Q: What does r2SCAN give for LiRu2B2 in P4/mbm?
A: The enthalpy of formation is -0.4 eV per atom.

Task: estimate the r2SCAN+rVV10 result for AgBiTe2 in R-3m.
Answer: enthalpy of formation -0.2 eV per atom

Q: What does r2SCAN+rVV10 give for Na₂HfSi₂O₇ in P-1?
A: The enthalpy of formation is -3.1 eV per atom.

Q: What does PBEsol give for δ-hafnium(III) nitride?
A: The enthalpy of formation is -1.9 eV per atom.
Measurements on it find a formation enthalpy of -369.3 kJ/mol (298 K).

Task: estimate the r2SCAN+rVV10 result for rock salt strontium monoxide in Fm-3m.
Answer: enthalpy of formation -3.0 eV per atom
In experiments on SrO (Fm-3m), the formation enthalpy is -592 kJ/mol (NaCl type, 298 K).

Q: What does r2SCAN+rVV10 give for Bi₄MgTe₇ in P-3m1?
A: The enthalpy of formation is -0.4 eV per atom.

Task: estimate the r2SCAN result for cesium tetrafluorooxovanadate(V) (CsVOF₄) in Pnma.
Answer: enthalpy of formation -3.1 eV per atom

Task: estimate the B3LYP result for PbCd₁₁(CN₂)₁₂ in C2/m.
Answer: enthalpy of formation 0.1 eV per atom

Task: estimate the r2SCAN result for Pu2BeSi3 in Fmmm.
Answer: enthalpy of formation -0.6 eV per atom

Q: What does r2SCANh give for CdZn11Mo12O48 in C2?
A: The enthalpy of formation is -2.0 eV per atom.

Q: What does HSE06 give for Eu₄H₉ in I4/mmm?
A: The enthalpy of formation is -0.5 eV per atom.

Q: What does r2SCANh give for Al₃₁Ge₁₆BS₁₆ in P2?
A: The enthalpy of formation is -0.5 eV per atom.

Q: What does r2SCAN give for Mn3Pd7 in C2/m?
A: The enthalpy of formation is -0.4 eV per atom.

Task: estimate the r2SCANh result for Ti6Nb17MoO36 in P1.
Answer: enthalpy of formation -2.8 eV per atom

Task: estimate the HSE06+D3 result for PbGeS₂ in P2₁/c.
Answer: enthalpy of formation -0.5 eV per atom

Q: What does r2SCAN give for Mn16NiRh15Si16 in Cm?
A: The enthalpy of formation is -0.7 eV per atom.